Simulation summary

compound & symmetry & case & functional & remark & result \\
\hline
MgLa3O & Pm-3m & - & WC & - & lowest zone-centre optic mode frequency (negative when imaginary) 78.57 cm-1 \\
ordered HgS$_{0.2}$Se$_{0.6}$Te$_{0.2}$ & Imm2, no. 44 & - & Stillinger-Weber (force field) & - & lowest zone-centre optic mode frequency (negative when imaginary) 33.74 cm-1 \\
Pt5Au & P4/mmm & at 5 GPa & DFT (PBEsol) & - & lowest zone-centre optic mode frequency (negative when imaginary) 51.49 cm-1 \\
Ge$_3$Sc$_2$Se$_2$Te$_4$ & R3m, no. 160 & - & r2SCAN+rVV10 & - & lowest zone-centre optic mode frequency (negative when imaginary) 25.26 cm-1 \\
Lu$_2$GaAl$_2$N$_5$ & I$\bar{4}$m2, no. 119 & - & PET-OMAD-S+D3(BJ) (machine-learned potential) & - & lowest zone-centre optic mode frequency (negative when imaginary) 60.85 cm-1 \\
Lu$_2$SiSe & P4/mmm, no. 123 & - & PET-OMat-S (machine-learned potential) & - & lowest zone-centre optic mode frequency (negative when imaginary) 62.28 cm-1 \\
ordered Rb$_{0.5}$Na$_{0.5}$MgAs & P4mm, no. 99 & - & DFT (PBEsol) & - & lowest zone-centre optic mode frequency (negative when imaginary) 76.60 cm-1 \\
ordered CuIn$_{0.5}$Al$_{0.5}$Se$_2$ & I$\bar{4}$, no. 82 & - & DFT (r2SCAN) & - & lowest zone-centre optic mode frequency (negative when imaginary) 59.99 cm-1 \\
RbMg$_4$P$_2$As & P4/mmm, no. 123 & +1.2% [100] uniaxial strain & PBEsol+D3(BJ) & - & lowest zone-centre optic mode frequency (negative when imaginary) 49.34 cm-1 \\
Ba$_3$SrNb$_2$O$_9$ & P$\bar{3}$m1, no. 164 & +1% [11$\bar{2}$0] uniaxial strain & DFT (PBEsol) & - & lowest zone-centre optic mode frequency (negative when imaginary) -108.2 cm-1; average electronic part of the relative permittivity 4.586; mean long-wavelength refractive index 2.141 \\
NiAuTe & P4/nmm, no. 129 & - & MACE-MPA-0 (machine-learned potential) & - & lowest zone-centre optic mode frequency (negative when imaginary) 31.03 cm-1 \\
Sr2Hf3O8 & C2/m & at 4.5 GPa & DFT (r2SCAN) & - & lowest zone-centre optic mode frequency (negative when imaginary) 88.04 cm-1; average electronic part of the relative permittivity 3.573; mean long-wavelength refractive index 1.890 \\
ordered Ga$_{0.4}$Al$_{0.6}$As$_{0.4}$Sb$_{0.6}$ & R3m, no. 160 & at 1.5 gigapascals & PET-OMAD-S+D3(BJ) (machine-learned potential) & - & lowest zone-centre optic mode frequency (negative when imaginary) 32.13 cm-1 \\
In$_5$AlSb$_6$ & P3m1, no. 156 & - & DFT (r2SCAN) & - & lowest zone-centre optic mode frequency (negative when imaginary) 23.54 cm-1; directionally averaged lattice thermal conductivity κ$_L$ at 300 K 10.87 W/mK; phonon thermal conductivity perpendicular to the c-axis at 300 K 12.20 W/mK; average lattice thermal conductivity of the isotopically pure crystal at 300 K 10.94 W/mK \\
chalcostibite CuSbS2 & Pnma & - & optB88-vdW & - & lowest zone-centre optic mode frequency (negative when imaginary) 11.38 cm-1 \\
FeN$_2$ (iron dinitride) & Pnnm, no. 58 & at the lattice parameters of RuN$_2$ & DFT (r2SCAN) & doubtful & lowest zone-centre optic mode frequency (negative when imaginary) 153.2 cm-1 \\